crystal	space group	case	functional	result
Ca2ScOsO6	P21/c	-	r2SCAN and HSE06	frequency of the most intense IR-active phonon 551 cm⁻¹; IIR of the strongest band 1783 km/mol; total IR intensity 12706 km/mol; highest infrared-active longitudinal optical mode frequency 772 cm⁻¹
NaZnSiO3(OH)	P212121, orthorhombic	300 K	DFT-r2SCAN	median heat-carrier MFP 16 nm; median group velocity vg of the heat carriers 2.8 km s⁻¹; median τph (heat carriers) 5.6 ps
CuGa(SO4)2	C2/m, monoclinic	electron transport	HSE06+SOC	S (600 K, doping 1e+18 cm⁻³) -507 μV/K; S (600 K, doping 1e+19 cm⁻³) -311 μV/K; S (600 K, doping 1e+20 cm⁻³) -134 μV/K
hexagonal Mn5Si3	P63/mcm	Si 2p core level, reference: silicon, in space group 227	DFT-r2SCAN	binding energy with respect to EF 98.95 eV; core-electron binding energy shift (ΔCEBE) 0.16 eV; initial-state core-level shift 0.38 eV; screening contribution to the core-level shift -0.22 eV